Simulation summary

formula & space group & functional & result & lab value \\
\hline
Ba1 P1 Pt3 & P4mm & PBEsol & formation energy from the elements -0.77 eV per atom & - \\
Cl12 Sr1 Ta2 & I$\bar{4}$2d & r2SCAN+rVV10 & mass density 3.54 g cm⁻³; decomposition energy (negative if stable) 1 meV/atom; E$_{coh}$ 4.20 eV per atom & - \\
Cs2 F4 Sn1 & Cmcm & r2SCAN+rVV10 & mass density 4.43 g cm⁻³; E$_{coh}$ 4.01 eV per atom & - \\
Bi1 Li1 Se2 & Fd$\bar{3}$m & HSE06 & calculated band-gap energy 2.09 eV & - \\
H1 Se1 Tl1 & P4/nmm & r2SCAN & DOS effective mass of electrons m$_{de}$ 0.57 m₀; minimum directional electron effective mass 0.26 m₀; effective electron mass m$_{n}$* in the direction of largest mass 0.78 m₀; energy separation to the next conduction band at the CBM 0.41 eV; hole DOS mass 0.86 m₀; hole effective mass in the lightest direction 0.28 m₀ & - \\
SrTlSn & P63mc & r2SCAN & electrical resistivity of a square nanowire 8 nm wide at room temperature (r2SCAN) 48.7 micro-ohm cm & - \\
B2 La1 N2 Th1 & Amm2 & r2SCAN & total magnetic moment per atom 0.00 μB/atom & - \\
Ca1 Cu2 O2 & I4$_{1}$/amd & r2SCAN & mass density 5.07 g cm⁻³; decomposition energy (negative if stable) 70 meV/atom; E$_{coh}$ 4.65 eV per atom & - \\
Ac2 Ba1 Se1 Te2 & Immm & r2SCAN+rVV10 & volume per atom 36.5 Å^3/atom & - \\
CuInGeSe4 & I-4 & DD-r2SCANH with spin-orbit coupling & calculated band-gap energy 1.50 eV & CuInGeSe4 (tetragonal): band gap = 1.23 eV \\
Si2 Zr1 & Cmcm & r2SCAN+rVV10, for the best-conducting or the mean polarisation & first plasmon energy E$_{p}$ (best-conducting or mean polarisation) 18.39 eV & - \\
Cd1 N1 Sb1 Th1 & P4/nmm & HSE06 & calculated band-gap energy 0.85 eV & - \\